compound & system & theory & total-energy difference E − E_R$\bar{3}$ [meV/atom] \\
\hline
ferroelectric lithium niobate & starting from the monoclinic Cc structure & MACE-MPA-0 (machine-learned potential) & -14.57 \\